Crystal & Symmetry & System & Method & Remark & Result \\
\hline
Ba$_{2}$AgGa$_{2}$O$_{6}$ & C2/m, no. 12 & - & DFT (PBEsol) & - & volume 17.5 Å³/atom \\
CsK2TlCl4 & P2/m & +0.5% biaxial strain in the (010) plane & DFT (PBEsol) & - & hole mass (harmonic mean over directions) 1.759 m_e; median energy of the optical transitions 8.614 eV; energy relative to the unstrained cell 0.099 meV/atom; mean in-plane stress, positive in tension 0.151 GPa \\
RbNbCl6 & C2/m & - & DFT (PBEsol) & doubtful: it relaxed to a cell whose proportions differ from the given one's by over 8%; without LO-TO splitting & highest zone-center phonon 364 cm-1 \\
RbKMoCl$_{4}$Br$_{2}$ & C2, no. 5 & - & DFT (r2SCAN) & - & largest spin moment on one atom 1.502 μB \\
TiNb11 & Cmmm & -3% uniaxial strain along [100] & HISS & - & volume 17.8 Å³/atom \\
TiPt$_{2}$S$_{3}$Se$_{3}$ & P3m1, no. 156 & on the lattice of HfPt2S3Se3 & r2SCAN+D3(BJ) & - & shear modulus (Hill average) 27.62 GPa; Young's modulus (Hill average) 65.94 GPa; elastic constant C11 150.0 GPa; elastic constant C12 36.23 GPa; elastic constant C13 15.62 GPa; elastic constant C33 21.48 GPa \\
SiN & Pnnm & at 8 GPa & PBEsol+D3(BJ) & - & volume 11.5 Å³/atom \\
Hf$_{4}$Ru$_{3}$Zn & P4/mmm, no. 123 & at 8 GPa & r2SCAN+SOC & - & density of states within about 0.2 eV of the Fermi level 0.202 states/eV per atom \\
HfZr$_{3}$Co$_{4}$Ni$_{4}$In$_{4}$ & P$\bar{4}$3m, no. 215 & - & DFT-LDA & - & density of states within about 0.4 eV of the Fermi level 0.868 states/eV per atom; spin polarisation near the Fermi level -7.06 %; largest spin moment on one atom 0.467 μB \\
Ni5Au3 & Cmmm & - & SevenNet-0 (machine-learned potential) & - & formation energy 0.11 eV/atom \\
Ba2La2Cu2Se3S3 & Pm & +1.5% biaxial strain in the (001) plane & DFT (r2SCAN) & - & volume 28.5 Å³/atom \\
WMoAs2Br2 & P3m1, trigonal & biaxially strained by -1% in the (0001) plane & TASK & - & electron effective mass 0.54 m_e \\